Task: estimate the DFT-r2SCAN result for Sr2Ir2AlSi [P4mm].
Answer: states at the Fermi level per eV per atom of its element (Sr 4d) 0.63, states at the Fermi level per eV per atom of its element (Ir 5d) 0.23, states at the Fermi level per eV per atom of its element (Al 3p) 0.33 and states at the Fermi level per eV per atom of its element (Si 3p) 0.29

Q: What does DFT-r2SCAN give for orthorhombic YPdSn3 [Cmmm]?
A: The states at the Fermi level per eV per atom of its element (Y 4d) is 0.54, the states at the Fermi level per eV per atom of its element (Pd 4d) is 0.12, the states at the Fermi level per eV per atom of its element (Sn 5s) is 0.036 and the states at the Fermi level per eV per atom of its element (Sn 5p) is 0.17.

Q: What does DFT-r2SCAN give for tetragonal La2Ga2Al5 [P4/mmm]?
A: The states at the Fermi level per eV per atom of its element (La 5d) is 0.36, the states at the Fermi level per eV per atom of its element (La 4f) is 0.079, the states at the Fermi level per eV per atom of its element (Ga 4s) is 0.032, the states at the Fermi level per eV per atom of its element (Ga 4p) is 0.18 and the states at the Fermi level per eV per atom of its element (Al 3p) is 0.15.

Task: estimate the DFT-r2SCAN result for monoclinic Ca2Mn2C2N [C2/m].
Answer: states at the Fermi level per eV per atom of its element (Ca 3d) 0.12, states at the Fermi level per eV per atom of its element (Mn 3d) 0.45, states at the Fermi level per eV per atom of its element (C 2p) 0.14 and states at the Fermi level per eV per atom of its element (N 2p) 0.047

Task: estimate the DFT-r2SCAN result for LaPdAuAl2 [P4/nmm].
Answer: states at the Fermi level per eV per atom of its element (La 5d) 0.95, states at the Fermi level per eV per atom of its element (La 4f) 0.075, states at the Fermi level per eV per atom of its element (Pd 4d) 0.25, states at the Fermi level per eV per atom of its element (Au 5d) 0.081 and states at the Fermi level per eV per atom of its element (Al 3p) 0.54

Q: What does DFT-r2SCAN give for monoclinic Pd8Cu2Ge [C2/m]?
A: The states at the Fermi level per eV per atom of its element (Pd 4d) is 0.73, the states at the Fermi level per eV per atom of its element (Cu 3d) is 0.21, the states at the Fermi level per eV per atom of its element (Ge 4s) is 0.072 and the states at the Fermi level per eV per atom of its element (Ge 4p) is 0.20.

Q: What does DFT-r2SCAN give for orthorhombic Sc11Rh4In9 [Cmmm]?
A: The states at the Fermi level per eV per atom of its element (Sc 3d) is 0.61, the states at the Fermi level per eV per atom of its element (Rh 4d) is 0.19, the states at the Fermi level per eV per atom of its element (In 5s) is 0.018 and the states at the Fermi level per eV per atom of its element (In 5p) is 0.23.

Q: What does DFT-r2SCAN give for tetragonal Zr4N5 [I4/m]?
A: The states at the Fermi level per eV per atom of its element (Zr 4d) is 0.32 and the states at the Fermi level per eV per atom of its element (N 2p) is 0.077.

Task: estimate the DFT-r2SCAN result for Y3Zn4Ga4 [Immm].
Answer: states at the Fermi level per eV per atom of its element (Y 4d) 0.94, states at the Fermi level per eV per atom of its element (Zn 3d) 0.014, states at the Fermi level per eV per atom of its element (Ga 4s) 0.013 and states at the Fermi level per eV per atom of its element (Ga 4p) 0.34

Task: estimate the DFT-r2SCAN result for tetragonal Zr5NbRh4 [P4/mmm].
Answer: states at the Fermi level per eV per atom of its element (Zr 4d) 0.73, states at the Fermi level per eV per atom of its element (Nb 4d) 1.29 and states at the Fermi level per eV per atom of its element (Rh 4d) 0.48

Task: estimate the DFT-r2SCAN result for tetragonal RhPt8 [I4/mmm].
Answer: states at the Fermi level per eV per atom of its element (Rh 4d) 1.78 and states at the Fermi level per eV per atom of its element (Pt 5d) 1.06

Q: What does DFT-r2SCAN give for monoclinic CaMg3Al2 [C2/m]?
A: The states at the Fermi level per eV per atom of its element (Ca 3d) is 0.48 and the states at the Fermi level per eV per atom of its element (Al 3p) is 0.56.

Task: estimate the DFT-r2SCAN result for trigonal Mg2Pd3Ag [P-3m1].
Answer: states at the Fermi level per eV per atom of its element (Pd 4d) 0.19 and states at the Fermi level per eV per atom of its element (Ag 4d) 0.033

Q: What does DFT-r2SCAN give for orthorhombic ScMgAg4 [Cmmm]?
A: The states at the Fermi level per eV per atom of its element (Sc 3d) is 1.34 and the states at the Fermi level per eV per atom of its element (Ag 4d) is 0.037.

Q: What does DFT-r2SCAN give for tetragonal VFe6Sn [P4/mmm]?
A: The states at the Fermi level per eV per atom of its element (V 3d) is 0.43, the states at the Fermi level per eV per atom of its element (Fe 3d) is 0.71, the states at the Fermi level per eV per atom of its element (Sn 5s) is 0.049 and the states at the Fermi level per eV per atom of its element (Sn 5p) is 0.19.

Task: estimate the DFT-r2SCAN result for In8Ga6Sn [R-3].
Answer: states at the Fermi level per eV per atom of its element (In 5s) 0.12, states at the Fermi level per eV per atom of its element (In 5p) 0.32, states at the Fermi level per eV per atom of its element (Ga 4s) 0.11, states at the Fermi level per eV per atom of its element (Ga 4p) 0.31, states at the Fermi level per eV per atom of its element (Sn 5s) 0.086 and states at the Fermi level per eV per atom of its element (Sn 5p) 0.42